Simulation summary

formula  symmetry  functional  result
yttrium dicarbide (YC2)  C2/m, #12  r²SCAN  Y 4d orbital occupancy per atom 1.8; EF-referenced center of mass of the occupied Y 4d partial DOS -3.44 eV; C 2p orbital occupancy per atom 3.2; EF-referenced center of mass of the occupied C 2p partial DOS -5.47 eV
Ca4InO5  I4/m, #87  r²SCAN  In 5s orbital occupancy per atom 1.2; EF-referenced center of mass of the occupied In 5s partial DOS -4.92 eV; In 5p orbital occupancy per atom 0.9; EF-referenced center of mass of the occupied In 5p partial DOS -5.10 eV; O 2p orbital occupancy per atom 5.3; EF-referenced center of mass of the occupied O 2p partial DOS -4.30 eV
Fr2KInBi2  Ibam, #72  r2SCAN+rVV10  K 3p orbital occupancy per atom 6.0; VBM-referenced center of mass of the occupied K 3p partial DOS -14.82 eV; In 5s orbital occupancy per atom 1.2; VBM-referenced center of mass of the occupied In 5s partial DOS -4.88 eV; In 5p orbital occupancy per atom 1.9; Bi 6s orbital occupancy per atom 1.7
Ca3Pd3Tl2Pb  Amm2, #38  r²SCAN  Pb 6s orbital occupancy per atom 1.7; EF-referenced center of mass of the occupied Pb 6s partial DOS -8.78 eV; Pb 6p orbital occupancy per atom 3.1; EF-referenced center of mass of the occupied Pb 6p partial DOS -2.43 eV
AuScSnS3  Pnma, #62  r²SCAN  S 3p orbital occupancy per atom 4.7; VBM-referenced center of mass of the occupied S 3p partial DOS -3.32 eV
Pd7InP2  I4/mmm, #139  r²SCAN  Pd 4d orbital occupancy per atom 9.2; EF-referenced center of mass of the occupied Pd 4d partial DOS -3.43 eV; In 5s orbital occupancy per atom 1.2; EF-referenced center of mass of the occupied In 5s partial DOS -6.19 eV; In 5p orbital occupancy per atom 2.0; EF-referenced center of mass of the occupied In 5p partial DOS -3.77 eV
UH8C14O6  C2/m, #12  r2SCAN+rVV10  U 6d orbital occupancy per atom 1.7; VBM-referenced center of mass of the occupied U 6d partial DOS -4.37 eV; U 5f orbital occupancy per atom 2.6; VBM-referenced center of mass of the occupied U 5f partial DOS -2.46 eV; H 1s orbital occupancy per atom 0.7; VBM-referenced center of mass of the occupied H 1s partial DOS -5.48 eV
Tl3LaNp2Te6  C2/m, #12  r2SCAN+rVV10  Tl 6s orbital occupancy per atom 1.9; VBM-referenced center of mass of the occupied Tl 6s partial DOS -5.02 eV; Tl 6p orbital occupancy per atom 1.0; La 5d orbital occupancy per atom 1.9; La 4f orbital occupancy per atom 0.2; VBM-referenced center of mass of the occupied La 4f partial DOS -1.57 eV
MnRh5Zn2  I4/mmm, #139  r²SCAN  Mn 3d orbital occupancy per atom 5.5; EF-referenced center of mass of the occupied Mn 3d partial DOS -2.79 eV; Rh 4d orbital occupancy per atom 8.4; EF-referenced center of mass of the occupied Rh 4d partial DOS -2.56 eV; Zn 3d orbital occupancy per atom 10; EF-referenced center of mass of the occupied Zn 3d partial DOS -7.09 eV
ScCoRh2B  P4/mmm, #123  r²SCAN  Sc 3d orbital occupancy per atom 1.7; EF-referenced center of mass of the occupied Sc 3d partial DOS -2.70 eV; Co 3d orbital occupancy per atom 7.8; EF-referenced center of mass of the occupied Co 3d partial DOS -2.17 eV; Rh 4d orbital occupancy per atom 8.3; EF-referenced center of mass of the occupied Rh 4d partial DOS -3.17 eV
RbCuScSe3  Cmcm, #63  r2SCAN+rVV10  Rb 4p orbital occupancy per atom 6.0; EF-referenced center of mass of the occupied Rb 4p partial DOS -10.57 eV; Cu 3d orbital occupancy per atom 9.6; EF-referenced center of mass of the occupied Cu 3d partial DOS -2.28 eV; Sc 3d orbital occupancy per atom 1.7; Se 4p orbital occupancy per atom 4.8
GdScZn4  P6/mmm, #191  r²SCAN  Gd 5d orbital occupancy per atom 2.6; EF-referenced center of mass of the occupied Gd 5d partial DOS -1.73 eV; Gd 4f orbital occupancy per atom 7.0; EF-referenced center of mass of the occupied Gd 4f partial DOS -5.49 eV; Sc 3d orbital occupancy per atom 2.2; EF-referenced center of mass of the occupied Sc 3d partial DOS -1.63 eV
Sr2P2Se6  P2_1/c, #14  r2SCAN+rVV10  P 3p orbital occupancy per atom 3.0; Se 4p orbital occupancy per atom 4.7; VBM-referenced center of mass of the occupied Se 4p partial DOS -1.88 eV
La6Au3N  P2_1/c, #14  r²SCAN  La 5d orbital occupancy per atom 2.1; EF-referenced center of mass of the occupied La 5d partial DOS -1.78 eV; La 4f orbital occupancy per atom 0.2; EF-referenced center of mass of the occupied La 4f partial DOS -2.02 eV; Au 5d orbital occupancy per atom 9.5; EF-referenced center of mass of the occupied Au 5d partial DOS -5.10 eV
Mn2Ru  P6_3/mmc, #194  r²SCAN  Mn 3d orbital occupancy per atom 5.7; EF-referenced center of mass of the occupied Mn 3d partial DOS -2.92 eV; Ru 4d orbital occupancy per atom 7.4; EF-referenced center of mass of the occupied Ru 4d partial DOS -2.64 eV
K2CmF7  C2/c, #15  r²SCAN  F 2p orbital occupancy per atom 5.5; VBM-referenced center of mass of the occupied F 2p partial DOS -1.57 eV